Relaxed structures from a DFT study of Ga on Hf's site near the interface of amorphous HfO2 on amorphous In3GaZn2O8

They can include metastable forms and reference structures, such as a clean host or a free molecule. Learned potentials proposed many of the starting structures, and made any amorphous part.

A periodic cell (Ga11Hf39In30O160Zn20, charge +1), relaxed in r2SCAN:
260
Lattice="11 0 0 0 11 0 0 0 26.6804" pbc="T T T"
O 5.237 3.351 0.059
In 1.821 9.087 0.237
O 4.4 5.875 0.32
O 4.084 0.113 0.421
Ga 0.832 4.068 0.7
O 3.588 8.28 0.751
O 10.451 5.373 0.886
Zn 4.78 1.771 1.029
In 9.551 2 1.088
O 0.418 7.756 1.134
O 6.897 9.883 1.262
O 7.036 5.397 1.386
Zn 6.859 7.474 1.423
O 8.825 7.49 1.612
In 9.833 9.379 1.782
O 0.861 10.2 1.843
O 1.957 5.056 1.9
In 4.807 9.666 1.937
O 0.5 2.671 1.956
Zn 5.77 4.059 1.983
In 3.725 6.546 2.131
Zn 7.222 0.434 2.332
O 9.236 0.303 2.445
In 1.749 1.006 2.422
O 6.349 2.213 2.407
In 8.842 5.331 2.361
Ga 0.767 6.414 2.399
O 3.469 2.182 2.537
O 9.042 3.235 2.806
O 5.395 7.707 2.771
O 3.127 10.442 3.139
Zn 3.061 3.897 3.323
O 4.69 5.008 3.333
O 2.137 7.301 3.284
O 10.52 5.901 3.643
O 5.768 10.757 3.592
In 1.601 9.184 3.794
Zn 4.29 0.94 3.921
Zn 7.535 2.5 3.941
O 10.362 9.098 3.906
In 10.946 3.515 4.027
O 0.63 1.317 4.29
O 7.934 5.67 4.278
In 9.893 0.119 4.551
In 5.807 6.574 4.615
In 9.253 7.407 4.685
O 1.841 4.03 4.771
O 7.306 8.142 4.822
O 7.972 0.736 4.912
In 6.613 9.95 5.349
O 3.455 1.376 5.549
O 7.019 3.125 5.694
O 9.773 3.689 5.684
O 3.853 6.912 5.654
O 1.86 9.245 5.837
Ga 8.07 4.674 5.893
In 1.514 1.154 6.286
In 2.606 5.292 6.253
O 6.311 5.545 6.357
O 4.744 9.716 6.379
O 10.657 0.028 6.522
O 9.892 7.934 6.57
Ga 3.391 8.44 6.577
Ga 4.234 0.415 6.947
Zn 5.477 3.599 6.893
In 7.615 1.448 6.957
Zn 0.32 9.15 7.02
O 7.492 10.369 7.201
O 5.558 1.572 7.418
O 3.813 4.249 7.522
O 8.794 5.314 7.495
O 0.995 5.547 7.481
In 10.568 3.988 7.706
O 2.704 0.287 7.929
O 0.834 2.262 7.947
Ga 9.129 7.056 7.961
O 9.071 2.322 8.087
Zn 6.34 6.069 8.18
O 2.874 8.063 8.308
In 10.281 0.562 8.58
O 7.517 7.569 8.747
O 6.326 4.074 8.799
O 0.489 9.755 8.879
Zn 1.463 6.715 8.998
In 7.019 9.685 9.094
O 10.405 7.017 9.297
Zn 5.418 1.312 9.441
Zn 2.11 1.93 9.387
In 2.63 9.781 9.544
In 4.31 4.448 9.584
O 4.97 10.377 9.589
O 7.286 1.188 9.706
O 9.046 10.018 9.737
In 8.008 3.353 9.762
O 10.043 4.229 9.817
O 5.269 6.415 9.833
O 3.976 2.428 9.891
O 2.64 5.633 10.244
Ga 10.502 8.786 10.273
O 10.427 1.188 10.53
O 1.337 8.01 10.715
O 2.312 0.44 10.758
Ga 9.795 5.895 10.793
In 7.005 7.059 11.006
In 3.753 7.186 11.107
O 1.647 2.945 11.201
O 7.996 5.247 11.167
O 6.647 9.088 11.171
In 8.522 0.552 11.264
O 9.159 7.647 11.344
In 10.6 3.016 11.611
O 3.55 9.146 11.604
Ga 5.152 10.119 11.566
O 8.489 2.679 11.774
Zn 0.76 0.364 11.856
In 3.563 1.904 11.943
O 4.061 4.062 12.083
In 2.03 4.775 12.115
O 10.801 9.673 12.087
O 5.44 0.877 12.234
O 10.867 5.227 12.187
O 5.391 6.751 12.542
In 1.343 8.33 12.798
Zn 8.044 4.202 12.903
In 9.13 8.779 13.118
O 8.07 10.682 13.053
O 10.816 1.479 13.164
O 2.587 6.576 13.192
Ga 4.987 5.088 13.261
O 2.615 0.976 13.58
O 5.214 9.84 13.687
O 6.394 4.07 13.797
O 10.712 7.488 13.89
O 1.227 3.903 13.957
Zn 5.871 8.029 13.985
O 7.722 7.675 14.075
Hf 6.369 0.401 14.222
Zn 3.385 10.349 14.339
O 9.196 4.573 14.412
Hf 10.975 5.569 14.38
Zn 9.788 0.683 14.69
Hf 1.187 2.01 14.691
O 2.247 8.753 14.682
O 4.317 5.27 15.001
O 5.197 1.905 15.095
Hf 3.142 6.965 15.345
O 8.089 0.397 15.411
O 0.49 10.915 15.398
Zn 8.294 6.684 15.566
O 10.432 2.402 15.662
O 4.903 7.951 15.675
Hf 5.812 3.87 15.767
O 1.494 5.877 15.823
O 2.464 2.345 16.236
O 5.868 10.746 16.194
O 10.007 5.927 16.263
O 3.128 10.692 16.302
O 7.479 2.772 16.377
Hf 9.251 3.83 16.419
O 6.954 5.42 16.378
Hf 1.383 9.704 16.671
Hf 4.347 1.184 16.85
O 7.652 7.918 17.049
Hf 5.824 8.911 17.195
Hf 7.795 0.886 17.324
O 2.501 7.79 17.274
O 4.654 3.381 17.352
O 10.811 8.264 17.392
O 0.155 4.084 17.592
Hf 0.665 6.396 17.639
O 9.488 10.646 17.677
Hf 2.037 3.292 17.915
O 9.267 2.053 18.217
O 8.63 4.615 18.217
O 5.949 1.248 18.331
Hf 7.073 5.986 18.341
Hf 9.049 8.768 18.343
O 5.321 7.35 18.426
O 4.505 9.862 18.533
O 7.234 9.995 18.526
O 1.303 10.631 18.491
O 3.372 1.857 18.692
O 2.214 5.16 18.718
O 0.912 2.109 19.146
Hf 10.503 0.532 19.213
O 5.984 4.778 19.348
Hf 5.24 2.966 19.449
Hf 10.052 3.653 19.402
Hf 3.659 8.107 19.398
O 10.701 5.872 19.491
O 8.35 7.143 19.479
O 1.542 7.696 19.757
O 9.999 9.428 20.049
Hf 5.912 10.673 20.029
Hf 2.515 0.652 20.106
O 6.838 2.414 20.509
Hf 1.556 5.748 20.628
O 4.53 1.009 20.739
O 9.806 1.907 20.669
O 8.747 4.469 20.747
O 3.665 6.529 20.698
O 2.754 9.695 20.765
O 5.114 8.995 20.907
O 0.643 0.155 21
O 0.498 3.979 20.997
Hf 9.329 6.319 21.11
O 4.321 3.634 21.19
Hf 0.76 9.036 21.174
O 7.371 10.673 21.354
O 2.32 1.86 21.781
O 0.135 6.944 21.886
Hf 0.295 2.135 22.009
Hf 7.487 3.466 21.984
O 8.069 7.607 22.041
O 6.414 5.194 22.35
Hf 4.386 5.399 22.254
O 2.272 5.558 22.536
Hf 3.954 9.114 22.606
Hf 8.304 9.526 22.562
Hf 4.201 2.042 22.698
O 1.997 8.524 22.842
O 10.326 9.353 22.822
O 8.845 5.38 23.09
O 4.402 10.971 23.122
O 8.951 2.61 23.248
O 6.241 2.314 23.288
O 4.885 7.378 23.296
O 0.374 0.802 23.653
O 0.503 3.342 23.726
O 4.024 3.934 23.695
Hf 7.216 6.623 23.729
Hf 1.356 6.807 23.806
O 7.308 8.704 24.129
O 8.676 10.872 24.223
Hf 9.737 4.189 24.489
O 3.262 1.615 24.648
Hf 10.633 10.182 24.618
Hf 7.621 1.68 24.681
O 5.732 5.711 24.929
O 10.952 5.829 24.924
O 3.727 9.236 24.897
O 2.852 6.297 25.028
Hf 1.269 2.034 25.066
Ga 4.264 0.039 25.156
O 6.147 0.262 25.226
O 0.543 8.329 25.217
O 8.05 3.52 25.465
O 8.386 6.35 25.458
Hf 3.927 4.412 25.644
Hf 4.535 7.44 25.563
O 1.394 10.843 25.786
Hf 7.397 9.833 25.951
O 10.622 3.062 26.152
O 2.197 3.539 26.233
Zn 6.935 4.884 26.228
O 0.222 0.626 26.277
Hf 10.054 7.079 26.319
O 6.236 8.147 26.344
O 9.416 9.23 26.265
O 8.241 0.968 26.551

A periodic cell (Ga11Hf39In30O160Zn20, charge -1), relaxed in r2SCAN:
260
Lattice="11 0 0 0 11 0 0 0 26.6804" pbc="T T T"
O 7.935 1.019 0.023
O 5.28 3.31 0.013
In 1.855 9.29 0.21
O 4.353 5.765 0.344
O 4 0.107 0.458
Ga 0.816 4.112 0.72
O 3.556 8.275 0.707
O 10.441 5.489 0.908
Zn 4.742 1.771 0.99
In 9.63 1.881 0.959
O 0.369 7.849 1.127
O 6.793 9.843 1.26
O 7.035 5.439 1.387
Zn 6.869 7.543 1.563
In 9.852 9.391 1.78
O 0.874 10.277 1.839
Zn 5.727 4.102 1.946
O 1.916 5.111 1.914
O 0.504 2.711 1.974
In 4.753 9.677 1.972
Zn 7.185 0.537 2.075
In 3.668 6.57 2.103
O 8.723 7.603 2.229
O 9.19 0.295 2.422
In 1.758 1.057 2.434
In 8.82 5.283 2.377
Ga 0.701 6.474 2.385
O 3.459 2.237 2.523
O 6.244 2.255 2.454
O 9.031 3.19 2.77
O 5.312 7.729 2.821
O 3.124 10.488 3.188
Zn 3.017 3.942 3.312
O 4.649 5.037 3.328
O 2.09 7.34 3.275
O 10.516 5.842 3.649
O 5.78 10.802 3.566
In 1.6 9.226 3.811
Zn 4.345 1.035 3.885
Zn 7.532 2.461 3.905
O 10.416 9.176 3.938
In 10.915 3.548 4.001
O 0.622 1.347 4.292
O 7.876 5.643 4.278
In 9.879 0.167 4.507
In 9.139 7.478 4.497
In 5.742 6.55 4.63
O 1.823 4.005 4.793
O 7.965 0.739 4.926
O 7.195 8.096 4.983
In 6.581 9.972 5.311
O 3.452 1.396 5.524
O 6.999 3.111 5.673
O 9.752 3.676 5.685
O 3.803 6.901 5.685
Ga 8.045 4.665 5.87
O 1.848 9.262 5.867
In 1.501 1.185 6.264
In 2.572 5.276 6.258
O 6.248 5.496 6.365
O 4.72 9.72 6.386
O 10.634 0.057 6.507
O 9.841 7.904 6.456
Ga 3.368 8.444 6.59
Ga 4.215 0.426 6.913
In 7.604 1.455 6.933
Zn 5.451 3.594 6.871
Zn 0.229 9.152 6.942
O 7.453 10.381 7.194
O 5.54 1.573 7.416
O 3.772 4.211 7.525
O 8.74 5.3 7.497
O 0.972 5.543 7.501
In 10.533 3.99 7.689
O 2.695 0.323 7.922
O 0.814 2.272 7.943
Ga 9.104 7.061 7.878
O 9.044 2.318 8.097
Zn 6.354 6.055 8.167
O 2.89 8.058 8.337
In 10.274 0.566 8.562
O 7.508 7.571 8.729
O 6.306 4.064 8.808
O 0.462 9.74 8.834
Zn 1.441 6.728 8.992
In 6.995 9.683 9.073
O 10.358 7.026 9.252
Zn 5.396 1.306 9.419
Zn 2.106 1.938 9.365
In 2.605 9.795 9.514
In 4.298 4.447 9.566
O 4.944 10.377 9.598
O 7.258 1.193 9.729
O 9.025 10.022 9.729
In 7.989 3.344 9.762
O 10.027 4.226 9.809
O 5.269 6.411 9.825
O 3.965 2.429 9.897
O 2.636 5.637 10.236
Ga 10.477 8.783 10.238
O 10.411 1.189 10.52
O 2.291 0.44 10.746
O 1.293 8 10.693
Ga 9.783 5.898 10.762
In 7.001 7.06 10.987
In 3.757 7.19 11.084
O 1.637 2.949 11.191
O 7.987 5.247 11.165
O 6.626 9.086 11.157
In 8.51 0.547 11.26
O 9.147 7.646 11.332
In 10.591 3.019 11.603
O 3.519 9.141 11.599
Ga 5.131 10.116 11.566
Zn 0.741 0.366 11.844
O 8.482 2.678 11.779
In 3.552 1.906 11.937
O 4.052 4.061 12.092
In 2.023 4.779 12.103
O 10.789 9.675 12.069
O 5.422 0.873 12.244
O 10.858 5.235 12.167
O 5.39 6.754 12.538
In 1.346 8.338 12.771
Zn 8.04 4.208 12.904
In 9.131 8.775 13.108
O 8.065 10.676 13.053
O 10.812 1.481 13.158
O 2.581 6.577 13.172
Ga 4.977 5.094 13.265
O 2.614 0.98 13.575
O 5.209 9.831 13.674
O 6.392 4.088 13.806
O 1.219 3.902 13.945
O 10.715 7.495 13.871
Zn 5.87 8.024 13.993
O 7.725 7.684 14.086
Hf 6.365 0.396 14.229
Zn 3.385 10.353 14.336
O 9.206 4.566 14.405
Hf 10.976 5.576 14.365
Zn 9.791 0.68 14.69
Hf 1.186 2.01 14.692
O 2.252 8.759 14.651
O 4.314 5.282 15.003
O 5.213 1.909 15.104
Hf 3.138 6.986 15.34
O 8.09 0.418 15.413
O 0.495 10.914 15.385
Zn 8.295 6.703 15.587
O 10.436 2.396 15.662
O 4.909 7.955 15.688
Hf 5.817 3.885 15.783
O 1.495 5.885 15.8
O 2.467 2.342 16.229
O 10.014 5.939 16.243
O 5.864 10.731 16.176
O 3.133 10.69 16.294
O 7.491 2.796 16.383
Hf 9.271 3.841 16.423
O 6.943 5.445 16.39
Hf 1.382 9.713 16.687
Hf 4.356 1.174 16.857
O 7.673 7.932 17.067
O 2.48 7.806 17.24
Hf 5.838 8.915 17.214
Hf 7.82 0.908 17.334
O 4.641 3.389 17.35
O 10.811 8.274 17.393
O 0.177 4.1 17.573
Hf 0.674 6.403 17.631
O 9.509 10.666 17.689
Hf 2.065 3.302 17.912
O 9.28 2.077 18.22
O 8.658 4.645 18.203
O 5.968 1.254 18.307
Hf 7.096 5.999 18.362
O 5.341 7.37 18.447
Hf 9.069 8.786 18.376
O 4.534 9.889 18.537
O 7.258 10.015 18.535
O 1.321 10.662 18.477
O 3.389 1.849 18.688
O 2.223 5.177 18.698
O 0.926 2.142 19.134
Hf 10.53 0.555 19.23
O 6.011 4.764 19.337
Hf 10.084 3.676 19.413
Hf 3.68 8.152 19.447
Hf 5.262 2.954 19.458
O 10.718 5.893 19.479
O 8.364 7.16 19.506
O 1.571 7.729 19.767
O 10.052 9.451 20.045
Hf 2.546 0.662 20.132
Hf 5.961 10.695 20.066
O 6.868 2.36 20.489
Hf 1.579 5.778 20.618
O 4.556 1.007 20.744
O 9.839 1.935 20.677
O 8.74 4.475 20.723
O 3.693 6.532 20.664
O 2.77 9.711 20.771
O 5.14 9.019 20.917
O 0.671 0.177 21.003
O 0.494 4.024 21.012
Hf 9.355 6.316 21.142
O 4.346 3.625 21.165
Hf 0.774 9.067 21.232
O 7.41 10.636 21.401
O 2.33 1.91 21.755
O 0.166 6.966 21.883
Hf 7.53 3.411 21.98
Hf 0.322 2.155 22.059
O 8.141 7.624 22.082
Hf 4.439 5.413 22.226
O 6.464 5.144 22.343
O 2.308 5.562 22.504
Hf 4.186 2.075 22.734
Hf 4.014 9.089 22.665
Hf 8.363 9.543 22.666
O 2.075 8.498 22.846
O 10.37 9.41 22.87
O 4.207 0.012 23.13
O 8.887 5.366 23.074
O 4.963 7.278 23.228
O 6.235 2.283 23.263
O 8.949 2.581 23.252
O 0.372 0.818 23.641
O 4.066 3.984 23.657
Hf 7.244 6.586 23.729
O 0.517 3.291 23.788
Hf 1.421 6.796 23.805
O 7.285 8.664 24.149
O 8.645 10.874 24.336
Hf 9.757 4.143 24.484
Hf 7.528 1.632 24.738
O 3.308 1.792 24.707
O 4.053 9.128 24.815
Hf 10.758 10.26 24.771
O 10.995 5.819 24.87
O 5.788 5.675 24.953
O 2.895 6.24 25.008
Ga 4.028 0.017 25.156
O 6.036 0.209 25.192
Hf 1.213 1.885 25.206
O 0.558 8.314 25.207
O 8.043 3.491 25.438
O 1.851 10.709 25.38
O 8.447 6.325 25.454
Hf 3.889 4.298 25.627
Hf 4.601 7.34 25.596
Hf 7.304 9.789 25.948
O 10.615 3.215 26.192
Zn 6.98 4.861 26.248
Hf 10.145 7.078 26.22
O 10.809 0.705 26.265
O 2.181 3.483 26.308
O 9.329 9.127 26.331
O 6.3 8.021 26.409

A periodic cell (Ga11Hf39In30O160Zn20, charge +1), relaxed in HSE06:
260
Lattice="11 0 0 0 11 0 0 0 26.6804" pbc="T T T"
O 5.225 3.454 0.059
In 1.701 9.389 0.227
O 4.135 0.289 0.319
O 2.696 0.403 0.33
O 4.361 5.968 0.312
Ga 0.844 4.042 0.692
O 3.485 8.434 0.707
O 10.466 5.375 0.847
Zn 4.848 1.924 1.134
In 9.57 1.934 1.082
O 0.394 7.825 1.106
O 6.687 10.056 1.195
O 7.081 5.37 1.358
Zn 6.832 7.38 1.373
O 8.79 7.495 1.625
In 9.816 9.346 1.811
O 1.944 5.084 1.871
O 0.53 2.665 1.97
Zn 5.793 4.136 2.045
In 4.791 9.609 2.015
O 0.771 10.217 2.016
In 3.665 6.611 2.093
In 8.872 5.312 2.348
Ga 0.742 6.449 2.347
O 9.182 0.271 2.433
Zn 7.191 0.427 2.418
In 1.794 1.017 2.356
O 6.394 2.266 2.415
O 3.516 2.196 2.602
O 5.382 7.687 2.743
O 9.086 3.22 2.783
O 3.143 10.429 3.104
Zn 3.045 3.939 3.299
O 4.657 5.075 3.317
O 2.104 7.33 3.256
O 10.506 5.935 3.6
O 5.756 10.747 3.658
In 1.572 9.201 3.785
O 10.292 9.085 3.941
Zn 4.253 0.909 3.978
Zn 7.603 2.515 3.952
In 10.971 3.48 4.029
O 0.637 1.31 4.297
O 7.928 5.655 4.257
In 9.907 0.116 4.533
In 5.768 6.569 4.62
In 9.213 7.395 4.675
O 1.838 4.072 4.752
O 7.257 8.12 4.836
O 7.994 0.727 4.91
In 6.608 9.928 5.39
O 3.431 1.333 5.605
O 7.032 3.121 5.695
O 9.783 3.706 5.661
O 3.821 6.912 5.659
O 1.841 9.26 5.816
Ga 8.068 4.675 5.88
In 1.499 1.093 6.302
In 2.592 5.284 6.26
O 6.308 5.54 6.339
O 4.731 9.703 6.401
O 10.638 0.013 6.519
O 9.876 7.886 6.557
Ga 3.362 8.445 6.574
In 7.615 1.444 6.941
Zn 5.487 3.59 6.907
Ga 4.231 0.392 7.002
Zn 0.281 9.135 6.998
O 7.484 10.376 7.213
O 5.564 1.563 7.411
O 3.827 4.278 7.517
O 8.786 5.287 7.489
O 0.995 5.506 7.498
In 10.562 3.96 7.692
O 0.83 2.235 7.935
O 2.693 0.251 7.962
Ga 9.13 7.021 7.959
O 9.074 2.3 8.063
Zn 6.338 6.051 8.169
O 2.827 8.069 8.294
In 10.267 0.554 8.58
O 7.518 7.552 8.734
O 6.325 4.074 8.808
O 0.444 9.741 8.868
Zn 1.456 6.698 9.006
In 7.027 9.655 9.093
O 10.395 7.002 9.3
Zn 5.44 1.33 9.448
Zn 2.109 1.906 9.384
In 4.299 4.448 9.573
In 2.572 9.75 9.56
O 5.033 10.395 9.562
O 7.305 1.261 9.731
O 9.022 10.031 9.749
In 8.017 3.357 9.754
O 10.032 4.218 9.801
O 5.261 6.399 9.83
O 3.975 2.435 9.887
O 2.648 5.64 10.261
Ga 10.478 8.782 10.275
O 10.422 1.18 10.524
O 1.308 8.028 10.721
O 2.305 0.423 10.763
Ga 9.792 5.886 10.79
In 6.995 7.035 10.983
In 3.772 7.164 11.131
O 1.645 2.945 11.192
O 8 5.25 11.161
O 6.632 9.048 11.158
In 8.519 0.578 11.262
O 9.151 7.644 11.333
O 3.571 9.129 11.527
Ga 5.158 10.114 11.528
In 10.609 3.01 11.589
O 8.517 2.696 11.774
Zn 0.746 0.36 11.861
In 3.557 1.898 11.928
O 4.045 4.05 12.098
In 2.029 4.763 12.115
O 10.786 9.667 12.098
O 5.423 0.867 12.211
O 10.87 5.216 12.174
O 5.399 6.727 12.539
In 1.304 8.298 12.798
Zn 8.047 4.198 12.906
O 8.046 10.68 13.02
In 9.108 8.78 13.091
O 10.824 1.497 13.163
O 2.592 6.579 13.174
Ga 4.976 5.074 13.266
O 2.622 0.991 13.569
O 5.199 9.843 13.664
O 6.391 4.071 13.791
O 10.687 7.47 13.871
O 1.234 3.914 13.95
Zn 5.868 8.035 13.961
O 7.724 7.726 14.104
Hf 6.366 0.394 14.202
Zn 3.376 10.35 14.329
O 9.191 4.588 14.42
Hf 10.972 5.559 14.376
Zn 9.798 0.72 14.708
Hf 1.198 2.016 14.683
O 2.23 8.752 14.659
O 4.326 5.279 15.004
O 5.218 1.908 15.086
Hf 3.139 6.972 15.337
O 8.086 0.414 15.386
O 0.502 10.941 15.4
Zn 8.3 6.691 15.56
O 10.449 2.433 15.662
O 4.896 7.957 15.656
Hf 5.832 3.874 15.763
O 1.492 5.888 15.818
O 2.477 2.365 16.223
O 5.87 10.748 16.178
O 10.016 5.929 16.263
O 3.129 10.704 16.289
O 7.493 2.776 16.379
Hf 9.254 3.847 16.435
O 6.982 5.411 16.382
Hf 1.387 9.717 16.664
Hf 4.355 1.198 16.833
O 7.653 7.905 17.063
Hf 5.825 8.908 17.177
Hf 7.798 0.891 17.307
O 4.684 3.37 17.339
O 2.498 7.799 17.261
O 10.812 8.27 17.387
O 0.152 4.094 17.601
Hf 0.662 6.399 17.637
O 9.483 10.657 17.671
Hf 2.029 3.299 17.901
O 9.266 2.054 18.231
O 8.644 4.623 18.23
O 5.962 1.252 18.325
Hf 7.092 5.995 18.342
Hf 9.052 8.78 18.336
O 5.321 7.353 18.405
O 4.508 9.856 18.51
O 7.227 9.997 18.495
O 1.3 10.645 18.477
O 3.372 1.875 18.665
O 2.209 5.162 18.711
O 0.917 2.113 19.131
Hf 10.499 0.542 19.217
O 5.985 4.791 19.326
Hf 5.254 2.977 19.44
Hf 10.067 3.65 19.42
Hf 3.659 8.099 19.377
O 10.713 5.864 19.505
O 8.371 7.155 19.489
O 1.543 7.695 19.753
O 10.015 9.453 20.018
Hf 5.902 10.671 19.993
Hf 2.513 0.658 20.067
O 6.831 2.457 20.535
Hf 1.56 5.753 20.629
O 4.537 1.04 20.682
O 9.844 1.915 20.686
O 3.658 6.534 20.693
O 2.757 9.7 20.734
O 8.756 4.471 20.752
O 5.113 8.979 20.865
O 0.659 0.162 20.988
O 0.51 3.976 21.021
Hf 9.338 6.311 21.117
O 4.316 3.662 21.179
Hf 0.75 9.053 21.166
O 7.38 10.639 21.289
O 2.336 1.861 21.745
O 0.14 6.946 21.885
Hf 0.333 2.127 22.042
Hf 7.499 3.497 22.01
O 8.079 7.576 22.068
Hf 4.379 5.43 22.27
O 6.407 5.208 22.369
O 2.268 5.586 22.545
Hf 3.955 9.113 22.547
Hf 8.276 9.509 22.54
Hf 4.211 2.085 22.63
O 1.999 8.543 22.815
O 10.294 9.351 22.78
O 4.483 10.985 22.993
O 8.84 5.325 23.118
O 6.248 2.343 23.3
O 8.958 2.599 23.261
O 4.834 7.385 23.275
O 0.447 0.734 23.671
O 4.03 3.943 23.7
O 0.514 3.245 23.8
Hf 7.226 6.617 23.753
Hf 1.345 6.854 23.79
O 7.255 8.711 24.118
O 8.623 10.863 24.172
O 3.237 1.549 24.543
Hf 9.797 4.147 24.502
Hf 10.532 10.202 24.635
Hf 7.637 1.696 24.672
O 3.767 9.308 24.822
Ga 4.337 0.07 24.928
O 5.709 5.761 24.94
O 10.938 5.865 24.895
O 2.843 6.331 25.014
O 6.146 0.309 25.219
Hf 1.306 1.854 25.177
O 0.548 8.415 25.211
O 8.1 3.512 25.491
O 8.373 6.388 25.467
Hf 3.882 4.485 25.63
Hf 4.494 7.511 25.556
Hf 7.359 9.843 25.953
O 0.485 0.191 26.131
O 10.659 2.936 26.193
O 2.206 3.52 26.214
Zn 6.895 4.828 26.2
Hf 10.05 7.102 26.309
O 9.333 9.199 26.271
O 6.202 8.173 26.372
O 8.296 0.925 26.494
